r2SCAN+rVV10 run on SiH(NMe2)3 adsorbed on bare θ-TaN(0001), ending in Ta, molecular adsorbate, areal density 1.12 nm⁻² (remark: this method missed its lab check; the surface is metastable, as it has a lower form; at best metastable, as a reacted form is lower in r2SCAN+rVV10) finished: adsorption energy (negative if bound) = -2.47 eV
RPBE//rev-vdW-DF2 run on SiICH2CHCH2 adsorbed on Si-terminated PtSi(011) (axes b < a < c) (remark: the same calculation in rev-vdW-DF2 missed its lab check) finished: formation energy (against CH4(g), SiH4(g), HI(g) and H2(g)) = 1.75 eV
PBEsol ΔSCF on r2SCAN+rVV10 geometries run on hydroxylated monoclinic HfO2(-111), with 2.3 terminal OH and 2.3 bridging OH per nm², surface Hf atom (bonded to 7 O; 1.8 Å below the adsorbate-free surface's top heavy atom) beside intact adsorbed HfCl4, coverage 0.76 per nm² (remark: its lab check passed, but had no case like this; partly dissociated, with a bond stretched by over 18%; its calibration, in a metal, may not carry over; at best metastable, as a reacted form is lower; a bond of the surface opens; less sure for a transition metal in a compound) finished: core-level Hf 4f7/2 binding energy (from the vacuum level of the adsorbate-free surface, calibrated to one measured line) = 20.95 eV
HISS run on HfSiO4 (I41/amd), vacancy of Si, net spin 4 μB at charge +2 and 3 μB at charge +1, in a metastable form at charge +1 (remark: the same atoms are lower as another defect) finished: mass-weighted displacement ΔQ between the charge states (+2/+1) = 3.37 amu^½ Å, largest displacement of an atom between the charge states (+2/+1) = 0.18 Å
ωB97M-V//ωB97X-D3(BJ) run on gas-phase dissociation SiH3(NHMe)⁺ → SiH2(NHMe) + H⁺ (remark: not checked against measurements) finished: dissociation energy at 0 K = 8.66 eV
harmonic transition-state theory on RPBE//rev-vdW-DF2 run on reaction Rh(hfac)(CO)2* + O* → Rh(CF3C(O)CC(CF3)O)(CO)2* + OH* on Rh(111), hfac: hexafluoroacetylacetonate finished: log10 of the forward rate constant in s⁻¹ (200 °C, per site at unit coverages) = -3.7, log10 of the forward rate constant in s⁻¹ (300 °C, per site at unit coverages) = -0.6, log10 of the forward rate constant in s⁻¹ (400 °C, per site at unit coverages) = 1.5, log10 of the backward rate constant in s⁻¹ (300 °C, per site at unit coverages) = 3.1
DD-PBE0 run on a-InGaZnO (In:Ga:Zn = 1:3:6) with one O atom replaced by F, O site originally coordinated by Ga (1.87 Å) and three Zn (1.97, 2.05 and 2.05 Å) (remark: a learned potential made the glass; not checked against measurements; one site in one model; the ion has left its site, so it's more like an interstitial near a neutral vacancy; includes a lasting rearrangement of the glass) finished: transition level below conduction band (+1/-1) = -0.28 eV
a collision-limit estimate on CCSD(T)//PBE0-D3(BJ) with Lindemann falloff run on gas-phase reaction Al(CH2CHCH2)Cl2 → Al(CH2CHCH2)Cl + Cl (remark: not checked against measurements) finished: log10 of an upper bound on the rate constant in s⁻¹ (300 °C, in 100 Pa of N2) = -27.4